First-principles data

When K₂OsO₂F₄ (space group C2/m) is calculated with DFT-HSE06, the E_f is -2.0 eV/atom.